Simulation summary

We ran r²SCAN+rVV10 on Sr3SbP (space group P21/c) and found that its effective hole mass parallel to b is 0.86 m_0, its hole effective mass at 2° from the normal to the ab plane is 2.9 m_0 and its hole effective mass at 2° from the a axis is 6.9 m_0.